Compound & Case & Theory & Remark & q for E_VBM ≤ E_F ≤ E_CBM in a-In₃GaZn₂O₈ [e] \\
\hline
interstitial-type H defect near the boundary of non-crystalline HfO₂ on non-crystalline In₃GaZn₂O₈ & 5.6 Å from interface 2 in a-HfO₂, coordinated by 1 Hf and 1 O in the +1 charge state and by 2 Hf in the -1 charge state & DFT-r2SCAN & one site in one model; shallow levels aren't counted & 1 \\
O-vacancy defect near the interface of an amorphous Al₂O₃ film on amorphous In₃GaZn₂O₈ & z = 0.4 Å into amorphous In₃GaZn₂O₈, with z = 0 at interface 1 & DFT-r2SCAN & one site in one model; shallow levels aren't counted; a lower structure may be missing & 2 \\